Simulation summary

Compound	Symmetry	Functional	Density of states within about 0.2 eV of the Fermi level [states/eV per atom]
LaPd3Si (lanthanum palladium silicide)	P4mm	LDA	0.600